Calculated properties

compound & case & functional & result \\
\hline
first transition state in the aqueous cleavage of the Si-O bond of Si(CH3)(OH)2-OH (a cluster model of a low-k organosilicate) by F⁻ & 3 further explicit waters, etchant at 1 mol/L, associative path; at this point: Si-F forms & ωB97M-V/SMD//B3LYP-D4 & Si-O WBO (bond to leaving group) 0.65; IAO-derived charge of the silicon center 1.82 e; leaving O atom charge (IAO) -0.90 e; Wiberg bond index (WBI) for the incipient Si–F bond 0.19 \\
the first intermediate in the aqueous cleavage of the Si-O bond of Si(NHSiH3)(OSiH3)(OH)-OSiH3 (a cluster model of silicon oxynitride) by H3PO4 & 3 further explicit waters, etchant at 1 mol/L, associative path; at this point: adduct & ωB97M-V/SMD//B3LYP-D4 & Si-O WBO (bond to leaving group) 0.67; IAO-derived charge of the silicon center 1.85 e; leaving O atom charge (IAO) -1.01 e \\
first intermediate in the aqueous cleavage of the Si-O bond of Si(OH)3-OAl(OH)2(H2O) (a cluster model of a silicate of Al) by HF2⁻ & 3 further explicit waters, etchant at 1 mol/L, associative path; at this point: adduct & ωB97M-V/SMD//B3LYP-D4 & Si-O WBO (bond to leaving group) 0.75; IAO-derived charge of the silicon center 1.90 e; leaving O atom charge (IAO) -1.08 e; Wiberg bond order (WBO) of the new silicon–fluorine bond 0.41 \\
second intermediate in the aqueous cleavage of the Si-O bond of Si(OH)F2-OSiH3 (a cluster model of SiO2) by water & 3 further explicit waters, in pure water, associative path; at this point: adduct & ωB97M-V/SMD//B3LYP-D4 & Si-O WBO (bond to leaving group) 0.68; IAO-derived charge of the silicon center 1.95 e; leaving O atom charge (IAO) -1.02 e \\
TS1 of Si(OH)F2-OSi(OH)3 + H2O (Si–O scission, H3PO4-assisted, aqueous, SiO2 cluster model) & 3 further explicit waters, etchant at 1 mol/L, associative path; at this point: Si-O forms & ωB97M-V/SMD//B3LYP-D4 & Si-O WBO (bond to leaving group) 0.71; IAO-derived charge of the silicon center 2.01 e; leaving O atom charge (IAO) -1.02 e; Wiberg bond index (WBI) for the incipient Si–O bond 0.25 \\
second transition state in the aqueous cleavage of the Si-O bond of C6H18O3Si3 (SMILES C[Si]1(C)O[Si](C)(C)[O:2][Si:1](C)(C)O1, between its mapped atoms) by OH⁻ & 3 further explicit waters, etchant at 1 mol/L, associative path; at this point: Si-O breaks & ωB97M-V/SMD//B3LYP-D4 & Si-O WBO (bond to leaving group) 0.28; IAO-derived charge of the silicon center 1.66 e; leaving O atom charge (IAO) -1.00 e \\
second transition state in the aqueous cleavage of the Si-O bond of Si(OH)2-O in the ring Si(OH)2O(SiH2O)4 (a cluster model of SiO2) by OH⁻ & 3 further explicit waters, etchant at 1 mol/L, associative path; at this point: Si-O breaks & ωB97M-V/SMD//B3LYP-D4 & Si-O WBO (bond to leaving group) 0.21; IAO-derived charge of the silicon center 1.90 e; leaving O atom charge (IAO) -1.05 e \\
intermediate in the aqueous cleavage of the Si-O bond of Si(OH)2F-OSiH3 (a cluster model of SiO2) by acid hydrolysis with H3O⁺ & no further explicit waters, etchant at 1 mol/L, associative path; at this point: adduct & ωB97M-V/SMD//B3LYP-D4 & Si-O WBO (bond to leaving group) 0.41; IAO-derived charge of the silicon center 1.98 e; leaving O atom charge (IAO) -0.80 e \\